{"formula": "hydrogenated amorphous silicon nitride (SiN:H) with 20% H (modelled as Si44N62H26)", "case": "one Ne atom, at one cell's lowest site, centred 2.27 Å from the nearest atom of the undisturbed glass, closest contact Ne to H 2.31 Å", "xc": "r²SCAN on r²SCAN+rVV10 geometries", "remark": "not checked against measurements; the glass is a bond-switching model", "binding energy of the dissolved species in the host (free gas as zero, negative if bound) [eV]": 0.05}
{"formula": "Si2Zr", "sg": "Cmcm", "case": "H bound to the Zr vacancy", "xc": "DFT-r2SCAN", "remark": "not checked against measurements; it has a very soft mode at the vacancy, so its vibrations are rough", "log10 of the vacancy concentration per host atom required to trap 50% of the H at 100 °C": -7.3, "log10 of the vacancy concentration per host atom required to trap 50% of the H at 400 °C": -4.3, "log10 of the vacancy concentration per host atom required to trap 50% of the H at 800 °C": -2.8}
{"formula": "polar orthorhombic (Pca21) HfO2 with La on 3.12% of the cation sites and Ta on 3.12% of the cation sites", "case": "stress-free, one quasi-random Hf30LaTaO64 cell", "xc": "DFT (LDA)", "remark": "not checked against measurements", "unit-cell edge length a [angstrom]": 5.194, "cell length b [angstrom]": 4.997, "c lattice parameter [angstrom]": 5.015}
{"formula": "the aqueous conversion of [Sr(C5H7O2)(H2O)6]⁺ (dodecahedral, singlet, ligand bound by 2 carbonyl O) to [Sr(C5H7O2)(H2O)5]⁺ (pentagonal bipyramidal, singlet, ligand bound by 2 carbonyl O)", "case": "balanced by liquid water; ligand, in any protonation state: acetylacetonate", "xc": "PBE0-D3(BJ)/SMD//B3LYP-D4 with no outer waters", "remark": "not checked against measurements", "standard-state Gibbs free energy change (25 °C) [kJ/mol]": 3.1}
{"formula": "alpha-quartz O2Si", "sg": "P3221", "case": "substitutional Fe on the Si site (Fe_Si), charge -2, spin 2, about C2 symmetry, nucleus: O with 1 Si at 1.55 Å and 1 Fe at 1.95 Å, 1.95 Å from the atom with the most spin, mean of 2 alike", "xc": "PBEsol on HSE06 geometries", "¹⁷O isotropic hyperfine coupling constant [MHz]": -10.7, "¹⁷O anisotropic HFCC A_aniso (A∥ = A_iso + 2A_aniso) [MHz]": -1.41, "eQV_zz/h at the ¹⁷O nucleus [MHz]": -2.55, "atomic spin population (Voronoi partitioning) [electrons]": 0.094}
{"formula": "reaction Ru(MeCp)2(g) + 12 (CH3)2NNH2(g) → Ru(s) + 12 CH3NCH2(g) + 12 HCN(g) + 19 H2(g)", "xc": "ωB97M(2) with measured sublimation enthalpies", "remark": "the same calculation in ωB97M-V missed its lab check", "enthalpy of reaction at 298 K [eV]": 16.23}
{"formula": "gas-phase dissociation GeH2(OMe) → GeH2 + OCH3", "xc": "ωB97M-V//ωB97X-D3(BJ)", "remark": "not checked against measurements", "ΔE_diss(0 K) [eV]": 2.51}
{"formula": "bare (111)-oriented copper surface", "case": "ordered monolayer of the alkyne C14H26 (R-C≡CH → RCC* + ½ H2, R = dodecyl), molecules packed at 5.21 per nm², 2 to a cell", "xc": "optB88-vdW on rev-vdW-DF2 geometries", "remark": "not checked against measurements", "reaction energy per molecule relative to the uncoated surface and gas-phase molecules (negative = favorable) [eV]": -1.97}
{"formula": "AlHMe2 adsorbed on bare TiN(100)", "case": "non-dissociative adsorption, θ = 0.86 nm⁻²", "xc": "vdW-DF2", "shortest bond from adsorbate Al to surface N [angstrom]": 1.96}
{"formula": "defect complex of an O vacancy and 2 N substituted for 2 adjoining O in the vicinity of the a-SiO2–a-InGaZnO4 interface (structural model 2)", "case": "z = 0.5 Å into amorphous InGaZnO4, with z = 0 at interface 1", "xc": "DFT-HSE06", "remark": "one site in one model; a metastable level; this method missed its lab check", "+3/+2 CTL referenced to the VBM of amorphous InGaZnO4 [eV]": 1.12}
{"formula": "bare Si(001)-2×1 surface with one Sb atom buried just below the reaction site", "case": "reaction GeH4(g) → GeH3* + H* (dissociative adsorption) at the two atoms of one dimer (bare Si and bare Si), in-plane supercell area 2.36 nm²", "xc": "HSE06-D3(BJ)//r²SCAN+rVV10", "remark": "not checked against measurements; its electronic state is in doubt", "adsorption energy of the reactant before it reacts (negative values mean binding) [eV]": -0.59, "reaction energy relative to the separated reactants [eV]": -2.32}
{"formula": "hydrogenated a-SiCN containing 39 atom % H (Si36N22C28H54 supercell)", "case": "one CO molecule, one amorphous cell, at the diffusion path's bottleneck, nearest atom 2.1 Å from its center in the gas-free matrix, minimum penetrant–matrix distance O–H 2.32 Å", "xc": "r²SCAN on r²SCAN+rVV10 geometries", "remark": "not checked against measurements; the glass is a bond-switching model; for the intact gas, which may also react with the glass", "permeation activation energy EP (maximum along the most favorable pathway through the glass, measured from the free gas) [eV]": 0.28, "migration barrier from the lowest-energy site to the highest saddle point on the most favorable path through the glass [eV]": 0.36}
{"formula": "B2 LuMg", "case": "r2SCAN-relaxed structure", "xc": "DFT-HSE06", "average carrier speed at the Fermi level [×10⁵ m/s]": 6.61}
{"formula": "diamond cubic Si", "sg": "Fd-3m", "case": "Zn on Si's site next to interstitial F, charge 0, spin 1/2, about Cs symmetry, nucleus: Si with 1 Zn at 2.32 Å and 3 Si at 2.32 to 2.35 Å, 4.12 Å from the atom with the most spin, mean of 2 alike", "xc": "PBEsol on HSE06 geometries", "atomic spin population (Voronoi partitioning) [electrons]": 0.037}
{"formula": "Ni2Si", "sg": "Pnma", "case": "random distribution of interstitial oxygen, N_defects/N_sites = 6.2/100", "xc": "DFT-PBEsol", "N(EF) [states/(eV atom)]": 0.40}
{"formula": "C2H2 on fluorinated α-Al2O3(0001) with 15.3 bridging F/nm²", "case": "non-dissociative adsorption, θ = 0.73 nm⁻²", "xc": "RPBE-D3//r²SCAN+rVV10", "remark": "not checked against measurements", "ΔE_ads (negative means binding) [eV]": -0.15}
{"formula": "the reaction CH3F* → CH3* + F* on Si-terminated IrSi(011) (axes b < a < c)", "xc": "rev-vdW-DF2", "remark": "this method missed its lab check; a structure isn't fully relaxed", "barrier height from the adsorbed reactant to the transition state [eV]": 0.44, "transition-state energy relative to the gas-phase reactant [eV]": 0.10}
{"formula": "GaN in the flat-layer P6_3/mmc-type hexagonal structure (planarity imposed), cation sites 6.25% occupied by Si and 2.08% vacant for charge neutrality", "case": "fully relaxed, single Ga44Si3N48 SQS", "xc": "DFT-PBEsol", "remark": "not checked against measurements", "energy referenced to the wurtzite polymorph [meV per formula unit]": 436.6}
{"formula": "OH⁻-induced rupture of the Si–H bond of Si(OH)3-H in aqueous media", "case": "3 additional explicit water molecules, 1 M etchant, associative mechanism", "xc": "LC-ωPBE-D3(BJ)/SMD//B3LYP-D4", "remark": "this method missed its lab check", "Gibbs free energy of the product complex relative to the separated reactants at 25 °C [kJ/mol]": -89.4}
{"formula": "electron-impact ion-pair formation from gas-phase GaCl2(NSi2H6) giving GaCl(NSi2H6)⁺ and Cl⁻", "xc": "PBE0-D3(BJ)//ωB97X-D3(BJ)", "remark": "not checked against measurements", "thermodynamic energy threshold E_thr at 0 K [eV]": 8.01}
{"formula": "interstitial F at the Σ7 (321)[-111] symmetric tilt grain boundary in CsCl-type NiAl", "case": "with 1.09 solute atoms per square nanometre", "xc": "PBEsol + Landauer transport", "remark": "the same calculation in r2SCAN missed its lab check on pure metals' clean boundaries; may not be converged", "ΔγGB (specific resistance change from the clean GB) [fΩ m²]": 0.099, "Sharvin-corrected specific resistance [fΩ m²]": 0.809, "mean reflection coefficient for electrons [%]": 45.9, "Landauer–Büttiker conductance per unit area [×10¹⁵ S/m²]": 0.5674}
{"formula": "C_S in free-standing monolayer 1T-SnS2", "xc": "rev-vdW-DF2", "remark": "the same atoms are lower as another defect; such values missed their lab check", "(1+/0) donor level above the valence band [eV]": 0.93, "(1+/0) donor level below the conduction band [eV]": 0.56, "absolute (+1/0) transition level (vacuum level = 0) [eV]": -6.02}
{"formula": "GaInO4Zn", "sg": "P2/m", "case": "complex of the H interstitial and a native O interstitial (H_i–O_i), Ga/Zn order: rows, defect charge: +1, site: O, coordination: 1 × Ga at 1.94 Å, 3 × In at 2.21–2.23 Å", "xc": "DFT-r2SCAN", "Bader charge on a single O atom at 2.9 Å from the defect centre [e]": -1.28, "Bader charge on a single Ga atom at 2.9 Å from the defect centre [e]": 1.93, "Bader charge on a single O atom at 3.0 Å from the defect centre [e]": -1.28, "Bader charge on a single In atom at 3.0 Å from the defect centre [e]": 1.96, "Bader charge on a single In atom at 3.2 Å from the defect centre [e]": 1.95, "Bader charge on a single Zn atom at 3.2 Å from the defect centre [e]": 1.32}
{"formula": "monoclinic HfO2", "case": "B interstitial (B_i), charge-state-specific ground-state geometry", "xc": "DFT-HSE06", "remark": "not checked against measurements", "ΔV_rel (q = -1, EF = EV) [Å^3]": 3.6, "relaxation volume of the defect with charge -1, electron chemical potential at the CBM [Å^3]": 3.5, "change in formation energy per unit tensile biaxial strain in the (001) plane for charge state -1 with the Fermi level at the valence band maximum [meV/%]": -233, "strain derivative of the defect formation energy under uniaxial tension along [100], charge state -1, Fermi level at the VBM [meV/%]": -35}